Computed values

Ac2MnInO6 in C2/m, monoclinic
functional: r2SCAN+U
average electron effective mass: 1.60 m₀

CuHg2AlSe4 in I-4, tetragonal
functional: r2SCAN+rVV10
average electron effective mass: 0.04 m₀

Ba3CaLa2Cu6O13 in Cm, monoclinic
functional: r2SCAN
average electron effective mass: 1.00 m₀

C7H5ClN4 in P-1
functional: r2SCAN+rVV10
average electron effective mass: 6.40 m₀

Mg2Zn3SeS4 in I-4m2, tetragonal
functional: r2SCAN
average electron effective mass: 0.23 m₀

Ba2AgInTe5 in Cmc21, orthorhombic
functional: r2SCAN+rVV10
average electron effective mass: 0.54 m₀

KAu2AsS4 in I222
functional: r2SCAN+rVV10
average electron effective mass: 1.20 m₀

BaNd2ZnS5 in I4/mcm, tetragonal
functional: r2SCAN
average electron effective mass: 0.49 m₀

Tl2PdICl3 in Amm2, orthorhombic
functional: r2SCAN+rVV10
average electron effective mass: 0.72 m₀

La3AsO6 in Cmc21, orthorhombic
functional: r2SCAN
average electron effective mass: 4.20 m₀

Pb2SnS3 in Imm2, orthorhombic
functional: r2SCAN+rVV10
average electron effective mass: 0.16 m₀

RaFeIO6 in P312, trigonal
functional: r2SCAN
average electron effective mass: 2.50 m₀

Ba2LuUO6 in I4/m, tetragonal
functional: r2SCAN+U
average electron effective mass: 4.00 m₀

CaAgF6 in P-1, triclinic
functional: r2SCAN
average electron effective mass: 8.20 m₀

C12H14Br2CdN2 in P21/c, monoclinic
functional: r2SCAN+rVV10
average electron effective mass: 4.50 m₀

RbBe2AlF8 in R-3m, rhombohedral
functional: r2SCAN
average electron effective mass: 0.62 m₀

Ce2PdS4 in Fdd2
functional: r2SCAN
average electron effective mass: 22.00 m₀

C12H14CdCl4N2 in P21/c
functional: r2SCAN+rVV10
average electron effective mass: 8.60 m₀

Ba3Sn2 in P43212, tetragonal
functional: r2SCAN
average electron effective mass: 1.40 m₀

C14H14B2N2NiO8S4 in P-1, triclinic
functional: r2SCAN+rVV10
average electron effective mass: 15.00 m₀

Cs2NaYSb2 in Ibam
functional: r2SCAN+rVV10
average electron effective mass: 1.10 m₀

C4H6N4O7 in P-1, triclinic
functional: r2SCAN+rVV10
average electron effective mass: 23.00 m₀

C14H14AgN5O2 in P2/c, monoclinic
functional: r2SCAN+rVV10
average electron effective mass: 5.50 m₀

KCuMnCl6 in C2, monoclinic
functional: r2SCAN+U+rVV10
average electron effective mass: 6.60 m₀